r2SCAN+rVV10 with HSE06 band edges predicts that a film of I4/mmm titanium trialuminide (112) on Cmcm indium phosphate (011) (remark: this method failed a lab check: a barrier's change between two metals on one substrate) has an electron barrier of 1.36 eV and a hole barrier of 3.17 eV.

r2SCAN with HSE06 band edges predicts that Rh2Sb deposited on α-Ga2O3(0001) (remark: this method failed its lab check) has an electron barrier of 2.02 eV and a hole barrier of 2.60 eV.

DFT-r2SCAN predicts that Sc5Si3 deposited on silicon(111), with Ga segregated at the interface has an interface energy of 0.65 J/m².

DFT-r2SCAN gives ZrNi2Ga deposited on β-Ga2O3(-201) an interface energy of -1.22 J/m².

r2SCAN+rVV10 gives I4/mmm SrGa4(101) on P21/c Ba2TiO4(010) (remark: this method failed a lab check: work of separation) a work of separation of 0.72 J/m².

r2SCAN+rVV10 with HSE06 band edges predicts that the ruthenium(0001)/tin monoxide (001) interface has an electron barrier of -0.05 eV.

DFT-r2SCAN gives Cr3Ga deposited on F-terminated diamond(110) an interface energy of -2.76 J/m².

r2SCAN+rVV10 with HSE06 band edges predicts that Fm-3m MgSe(100) on Pnma Ca2Ge(001) has a valence offset (film less substrate) of -2.14 eV and a conduction offset (film less substrate) of -0.29 eV.